First-principles data

With PBE, we obtain for Cu6 W1 Zr1 in Pmm2 an electronic DOS in a window of about ±0.2 eV centered on the Fermi energy of 0.382 states/eV per atom.
With PBEsol, we obtain for In1 Pd2 Sr2 in C2/c (+1.6% uniaxial strain along [001]) an electronic DOS in a window of about ±0.2 eV centered on the Fermi energy of 0.435 states/eV per atom, an E(ε) − E(0) of 1.164 meV/atom and a stress along the uniaxial loading direction (positive for tension) of 0.942 GPa.
Calculations on a two-dimensional structure of Mo1 Re1 S4 with PBEsol yield an electronic DOS in a window of about ±0.2 eV centered on the Fermi energy of 0.498 states/eV per atom.
Calculations on Ta1 Ti1 W2 in Pmmm with rSCAN yield an electronic DOS in a window of about ±0.2 eV centered on the Fermi energy of 1.195 states/eV per atom and a mean carrier speed at the Fermi energy of 4.584 10⁵ m/s.
With LDA, we obtain for C3 Ge1 Si3 Sn1 in P3m1 (+1.2% biaxial strain in the (11-20) plane) an electronic DOS in a window of about ±0.2 eV centered on the Fermi energy of 0.140 states/eV per atom, an E(ε) − E(0) of 4.127 meV/atom and an average in-plane stress (σxx + σyy)/2 (tensile > 0) of 4.042 GPa.
With RPBE, we obtain for Hg1 P4 Pb3 V1 in P-43m (remark: doubtful) an electronic DOS in a window of about ±0.2 eV centered on the Fermi energy of 0.457 states/eV per atom.
With PBE, we obtain for Al1 Cu1 Ni1 in I4mm (+2% biaxial strain in the (100) plane) an electronic DOS in a window of about ±0.2 eV centered on the Fermi energy of 0.472 states/eV per atom, a mean carrier speed at the Fermi energy of 6.040 10⁵ m/s, an E(ε) − E(0) of 1.751 meV/atom and an average in-plane stress (σxx + σyy)/2 (tensile > 0) of 1.503 GPa.
Calculations on WMoBi2I2 in P-6m2 with r²SCAN yield an electronic DOS in a window of about ±0.2 eV centered on the Fermi energy of 0.972 states/eV per atom.
With PBE, we obtain for Mn1 Ni6 Pt1 in Fm-3m an electronic DOS in a window of about ±0.2 eV centered on the Fermi energy of 1.175 states/eV per atom and a max. atomic spin moment ms of 3.382 μB.
Calculations on Cd1 Hf2 in I4/mmm with TPSS yield an electronic DOS in a window of about ±0.2 eV centered on the Fermi energy of 0.655 states/eV per atom and a mean carrier speed at the Fermi energy of 3.585 10⁵ m/s.
With PBE, we obtain for TiNbRu4 in F-43m an electronic DOS in a window of about ±0.2 eV centered on the Fermi energy of 1.121 states/eV per atom.
Calculations on As3 In2 P1 Sb2 in Pmm2 (+3.38% shear strain between [010] and [001]) with PBE (remark: doubtful) yield an electronic DOS in a window of about ±0.2 eV centered on the Fermi energy of 0.261 states/eV per atom.
Calculations on TiZrCN in P4/mmm with revTPSS yield an electronic DOS in a window of about ±0.2 eV centered on the Fermi energy of 0.321 states/eV per atom and a mean carrier speed at the Fermi energy of 6.271 10⁵ m/s.
With PBE, we obtain for Hf1 Se1 Te1 in P-6m2 (on the lattice of MoSeTe) an electronic DOS in a window of about ±0.2 eV centered on the Fermi energy of 0.675 states/eV per atom.
Calculations on a two-dimensional structure of Cl2 P2 Ti1 Zr1 (+2% biaxial strain in its plane) with PBEsol yield an electronic DOS in a window of about ±0.2 eV centered on the Fermi energy of 0.127 states/eV per atom, an E(ε) − E(0) of 8.496 meV/atom and a mean in-plane 2D stress (positive = tensile) of 2.337 N/m.
With LDA, we obtain for Hf1 Te6 V1 Zr1 in P3m1 an electronic DOS in a window of about ±0.2 eV centered on the Fermi energy of 0.511 states/eV per atom, a spin polarization P close to the Fermi level of 31.81 % and a max. atomic spin moment ms of 1.151 μB.